Simulation summary

r2SCAN+rVV10 predicts that the reaction [C4H9O3P]H* + HfCp2Me2 → [C4H9O3P]Hf(C5H5)2Me* + CH4 (HfCp2Me2 = bis(cyclopentadienyl)dimethylhafnium) at a full inhibitor layer of butylphosphonic acid (bound by BuPO3H2 + OH* → PC4H10O3* + H2O; 3.4 per nm²) on amorphous SiO₂ with 4.1×10¹⁴ OH/cm² (1.45 nm² periodic slab model) (remark: one patch of a glass that a learned potential made; the slab has a lower form) has an interatomic distance between the reacting hydrogen and carbon atoms at the transition state of 1.46 Å, an interatomic distance between the reacting hafnium and oxygen atoms at the transition state of 3.24 Å, an interatomic distance between the reacting oxygen and hydrogen atoms at the transition state of 1.17 Å and an interatomic distance between the reacting hafnium and carbon atoms at the transition state of 2.33 Å. RPBE//rev-vdW-DF2 gives PtF5 adsorbed on Pt(111) (remark: the same calculation in rev-vdW-DF2 missed its lab check on binding energies) a Gibbs free energy change on adsorption (harmonic) at 200 °C and 10 Pa of -0.82 eV, a Gibbs free energy change on adsorption (harmonic) at 300 °C and 10 Pa of -0.54 eV and a Gibbs free energy change on adsorption (harmonic) at 400 °C and 10 Pa of -0.26 eV. PBEsol ΔSCF on r2SCAN+rVV10 geometries predicts that a Cl atom (bonded to 3 W of the surface) of reacted AlMe2Cl (split into C2H6Al (on W) and Cl (on W)) on bare W(110) (coverage 0.88 per nm²) (remark: its lab check passed, but had no case like this; other products may be lower) has an E_B(Cl 2p3/2) (E_F = 0, calibrated to one experimental line) of 199.73 eV. HSE06 on r2SCAN geometries gives an O atom (bonded to 3 In and 1 Zn; 2.83 Å from the defect) at an O vacancy (charge +2; the missing O was bonded to 2 In and 2 Zn; nearest metals In at 2.4 Å, Zn at 2.4 Å, In at 2.4 Å, Zn at 2.5 Å and Zn at 3.2 Å) in InGaZnO₄ (amorphous, quench rate = 270 K/ps) (remark: such values missed their lab check; a learned potential made the glass) a C_Q(¹⁷O) of -2.81 MHz. ωB97X-D3(BJ) gives gaseous SbMe2⁺ (singlet, cation of: dimethylantimony) a Hirshfeld charge q(Sb) of 0.84 e and a Hirshfeld charge on each CH3 ligand of 0.08 e. r2SCAN+rVV10 predicts that initially bare amorphous HfO2, after adsorbing 10.0 HBr per nm² (1.20 nm² cell) (remark: a rebuilt layer, which a real surface needn't reach; one patch of a glass that a learned potential made) has an average Bader charge on added Br atoms coordinated to 1 Hf of -0.61 e and a mean Br-Hf bond length for added bromine bonded to 1 Hf of 2.578 Å. rev-vdW-DF2 with spin-orbit coupling predicts that a 3-layer stack of GaSe in AbbA BccB CbbC stacking (sites lettered from the bottom, anions in capitals) (remark: not checked against measurements) has a VB maximum position w.r.t. the vacuum above the slab (at 0.11 of the Γ→K segment) of -5.505 eV, a layer 1 character of the valence-band maximum (bottom layer = 1) of 26 %, a layer 2 character of the valence-band maximum (bottom layer = 1) of 48 %, a layer 3 character of the valence-band maximum (bottom layer = 1) of 26 %, an E_C(Γ) − E_vac,top of -4.368 eV and a layer-projected weight of the conduction band minimum (CBM) on layer 1 from the bottom of 32 %. transition-state theory on HSE06-D3(BJ)//r2SCAN+rVV10 predicts that the reaction SiH3CH3(g) → SiH2CH3* + H* (dissociative adsorption) at two neighbouring rebonded atoms at a step's foot (bare Si and bare Si) on otherwise H-passivated Si(001)-2×1 surface with rebonded SB steps (4.73 nm² simulation cell) (remark: r2SCAN+rVV10 missed its lab check on barriers; the saddle may be that of another motion) has a log rate (base 10, s⁻¹ per free site) with the gas at 1 Torr as the initial state, at 400 °C of 4.2, a log rate (base 10, s⁻¹ per free site) with the gas at 1 Torr as the initial state, at 600 °C of 3.8, a log rate (base 10, s⁻¹ per free site) with the gas at 1 Torr as the initial state, at 800 °C of 3.5, a log rate (base 10, s⁻¹ per free site) with the gas at 1 Torr as the initial state, at 1000 °C of 3.4, a log k (base 10, s⁻¹) referenced to the adsorbed state, T = 400 °C of 11.4 and a log k (base 10, s⁻¹) referenced to the adsorbed state, T = 600 °C of 11.6. r2SCAN ΔSCF on r2SCAN+rVV10 geometries gives a Cl atom (in ClMoO2; bonded to Mo) of the adsorbed product of the step MoO2Cl2 → MoO2Cl* + Cl* on pristine (0001) facet of hexagonal-phase La₂O₃ (adsorbed at a surface density of 0.83 × 10¹⁴ per cm²) (remark: not checked against measurements; the product may have lower forms; a little less sure, as it converged slowly) a Cl 2p3/2 BE shift (reference: Cl attached to Mo in MoO₂Cl₂ vapor) of -3.84 eV and a screening term in ΔE_B(Cl 2p3/2) relative to Mo-bound Cl in MoO₂Cl₂(g) of -1.14 eV. ωB97M(2)//PBE0-D3(BJ) predicts that the gas-phase reaction SiH2(NHtBu)2 → SiH2(NH2)(NHtBu) + Me2C=CH2 (remark: not checked against measurements) has a single-step enthalpy barrier at 298 K of 303.5 kJ mol⁻¹. r2SCAN+rVV10 gives La-substituted polar orthorhombic Hf₀.₅Zr₀.₅O₂ with La on 6.25% of cation sites and 1.56% of the O sites vacant to compensate it (epitaxially strained to the (111) plane of the polar phase at 0% biaxial strain, in its own lowest-energy orientation, single Hf₁₅Zr₁₅La₂O₆₃ SQS) a Q_Bader(La), mean of 2.14 e, a Q_Bader(Hf), mean of 2.73 e, a Q_Bader(Zr), mean of 2.68 e and a Q_Bader(O), mean of -1.36 e. HSE06 gives regular Al-O bond near the a-Al₂O₃/a-In₃GaZn₂O₈ interface (2.8 Å into the amorphous Al2O3 from interface 2, total charge 0, reaction: Al-O + H2 → Al-H + H-O) (remark: one path at one site in one model; the products have a lower arrangement; not checked against measurements) an E_FS relative to neutral site + H₂(g) of 1.88 eV.